First-principles data

Within RPBE-D3//r2SCAN+rVV10, HfCp(NMe2)3 adsorbed on bare Si(100), with buckled dimers (p(2×2)) (coverage 0.85 × 10¹⁴ cm⁻², molecular state) (remark: the same calculation in r2SCAN+rVV10 missed its lab check; partly dissociated, with a bond stretched by over 18%) is found to have an adsorption energy (negative if bound) of -2.56 eV.
The reaction Si-H + HF → Si-F + H2 of one molecule with one Si-H bond in amorphous Si40C44H60 (SiC:H, [H] = 42 at.%) (for one typical Si–H bond of length 1.48 Å, with Si bound to 1 H and 3 C and the departing H bound to 1 Si) was studied in r2SCAN+rVV10 (remark: the glass is a bond-switching model), where its zero-point correction to the energy of the molecule beside the bond before it reacts (relative to the free gas and the empty glass) equals 0.05 eV, its zero-point correction to the transition-state energy (relative to the free gas and the empty glass) equals -0.02 eV and its zero-point correction to the reaction energy (from the free gas and the empty glass, with the by-product removed to the gas) equals -0.15 eV.